DFT results

compound	space group	system	method	remark	result
2H-MoS₂	-	V_Mo-Hᵢ pair	DFT-HSE06	v_Mo–H_i(-3) may not be converged; v_Mo(-3) may not be converged	binding energy of the complex (isolated defects minus complex) for n-type limit, EF = Ec 1.89 eV
aragonite CaCO₃	Pnma	Oᵢ	r2SCAN with HSE06 band edges	-	no. of unpaired electrons for defect charge +1 1; no. of unpaired electrons for defect charge 0 0.00; no. of unpaired electrons for defect charge -2 0.00